Calculated properties

Ir thermal ALD (CpIr(CH2CHCHCH2)/purge/H₂/purge) on Ir(100), doses: 10 Pa for 2 s then 100 Pa for 10 s, with 5 s purges
functional: a mean-field microkinetic model on RPBE//rev-vdW-DF2 (worse than guessing on published processes)
remark: this model missed its lab check; the model has no sink for the precursor's carbon, so any that stays limits growth; no growth of Ir; that may be false, as this functional puts deposition too far uphill
net Ir atom uptake per ALD cycle at 100 °C: 0.00 atoms/nm²
net Ir atom uptake per ALD cycle at 200 °C: 0.00 atoms/nm²
net Ir atom uptake per ALD cycle at 300 °C: 0.00 atoms/nm²
net Ir atom uptake per ALD cycle at 400 °C: 0.00 atoms/nm²